First-principles data

We ran DFT (r2SCAN) on tetragonal CaGeIr2Si (I4mm) and found that its formation energy is -0.89 eV/atom.
We ran r2SCAN+U+rVV10 on monoclinic C6H12N2NiO6 (P21) and found that its formation energy is -0.62 eV/atom.
When orthorhombic BaLiTe3U (Cmcm) is calculated with r2SCAN+rVV10, the formation energy is -1.47 eV/atom.
We ran DFT (r2SCAN) on CeNpN3 (Pnma) and found that its formation energy is -1.54 eV/atom.
We ran DFT (r2SCAN) on rhombohedral Au2CuZn4 (R-3m) and found that its formation energy is -0.18 eV/atom.
When RbCu2NiCl8 (P-3) is calculated with r2SCAN+U+rVV10, the formation energy is -0.90 eV/atom.
When triclinic C14H24Br3CoN4 (P-1) is calculated with r2SCAN+rVV10, the formation energy is -0.18 eV/atom.
When monoclinic Na2NpPuS4 (P2/m) is calculated with DFT (r2SCAN), the formation energy is -1.94 eV/atom.
We ran DFT (r2SCAN) on orthorhombic Ge2RhTi3 (Immm) and found that its formation energy is -0.75 eV/atom.
When cubic GeIrMnRu (F-43m) is calculated with DFT (r2SCAN), the formation energy is -0.36 eV/atom.
We ran DFT (r2SCAN) on NaCl-type SeTb and found that its formation energy is -2.04 eV/atom.
We ran DFT (r2SCAN) on Zr3Ru (Immm) and found that its formation energy is -0.32 eV/atom.
We ran DFT (r2SCAN) on tetragonal B2Rh5ZnZr2 (P4/mbm) and found that its formation energy is -0.83 eV/atom.
We ran DFT (r2SCAN) on CaAu2Ga (Pnma) and found that its formation energy is -0.68 eV/atom.
When monoclinic AgCl5KPu (C2/c) is calculated with r2SCAN+rVV10, the formation energy is -1.94 eV/atom.
When monoclinic Cs2Cu2PaSe4 (C2/m) is calculated with r2SCAN+rVV10, the formation energy is -1.21 eV/atom.
When tetragonal Al5PtZr (P4/mmm) is calculated with DFT (r2SCAN), the formation energy is -0.66 eV/atom.
We ran DFT (r2SCAN) on cubic AuCo4Zr (F-43m) and found that its formation energy is -0.19 eV/atom.
When triclinic C17H16N4O2 (P-1) is calculated with r2SCAN+rVV10, the formation energy is -0.13 eV/atom.
We ran DFT (r2SCAN) on monoclinic BO8Pb4V (P21/c) and found that its formation energy is -1.90 eV/atom.
When orthorhombic AuCa6Ga5 (Cmmm) is calculated with DFT (r2SCAN), the formation energy is -0.53 eV/atom.
We ran r2SCAN+U+rVV10 on trigonal Cl9LiMn2Rb3 (P-3m1) and found that its formation energy is -1.90 eV/atom.
When tetragonal Pd4RuTi5 (P4/mmm) is calculated with DFT (r2SCAN), the formation energy is -0.57 eV/atom.
When tetragonal Rb2Te4U (I4/mmm) is calculated with r2SCAN+rVV10, the formation energy is -0.91 eV/atom.